Formula & Symmetry & Case & Functional & Density of states N(E) averaged over approximately E$_{F}$ ± 0.4 eV [states/eV per atom] \\
\hline
YCuSi & P4/nmm & V$_{\mathrm{Y}}$[0], 24-site supercell & r2SCAN meta-GGA & 0.378 \\